crystal & case & functional & result \\
\hline
second transition state in the aqueous oxidation of the Si-Si bond of Si(OH)3-Si(GeH3)3 (a cluster model of SiGe) by H2O2 & 3 further explicit waters, etchant at 1 mol/L, multistep oxidation; at this point: Si-O forms, Si-Si breaks, O-O breaks and 2 H transfers & B3LYP-D4/C-PCM & Si–Si distance to the leaving group 2.451 Å; magnitude of the imaginary vibrational frequency 429 1/cm \\
first transition state in the aqueous cleavage of the Si-Si bond of SiH(OH)2-SiH3 (a cluster model of silicon) by water (helped by NH3) & 3 further explicit waters, etchant at 1 mol/L, associative path; at this point: Si-O forms & B3LYP-D4/C-PCM & Si–Si distance to the leaving group 2.342 Å; magnitude of the imaginary vibrational frequency 69 1/cm; bond-forming Si–O distance 2.410 Å; ∠(incoming group···central atom–leaving group) 77 degrees \\